{"compound": "Y2Au2Bi", "space_group": "P4/mbm", "system": "(100) facet, film 3.9 angstroms in thickness", "method": "HSE06", "E_vac − EF [eV]": 4.05}
{"compound": "Pd3AgCu2", "space_group": "P-3m1", "system": "(10-10) surface, 9.4 Å film", "method": "r2SCAN", "remark": "doubtful", "E_vac − EF [eV]": 4.75}
{"compound": "Sc2ZrCoCu2Al3", "space_group": "Amm2", "system": "(010) facet, film 5.7 angstroms in thickness", "method": "LDA", "E_vac − EF [eV]": 3.42}
{"compound": "Ta3Ru4Al", "space_group": "P4/mmm", "system": "(110) facet, film 8.6 angstroms in thickness", "method": "HSE06", "E_vac − EF [eV]": 4.72}